Formula, Symmetry, Case, Theory, Remark, Result
Ba₂PbGeF₁₂, No. 12, -3% strain applied along the [010] axis, PW91, -, atomic volume 16 Å3/atom
pyrochlore bismuth pyrostannate, -, -, PET-OMat-S (machine-learned potential), -, atomic volume 14 Å3/atom
YInN₂, No. 123, +1% biaxial strain parallel to (001), DFT-PBE, -, atomic volume 14 Å3/atom
magnesium germanium nitride, No. 14, -, DFT-PBE, -, atomic volume 13 Å3/atom
ordered In₀.₅Ga₀.₅S, No. 186, "(0001)-plane biaxial strain: +3%, cell clamped out of plane", PBE0@PBE, -, calculated bandgap 2.0 eV
ordered Si₀.₅Ge₂.₅Sb₄, No. 6, -, DFT-PBE, -, E_form 0.2 eV per atom
cubic rubidium magnesium fluoride, -, -, DFT (LDA), without LO-TO splitting, top zone-centre optical mode 454 cm-1
TiV₂MoN₄, No. 164, ordered P3̄m1 structure with 9% unlike-atom pairs, TPSS, doubtful: it includes the strain energy of another functional's geometry, E_form -1.1 eV per atom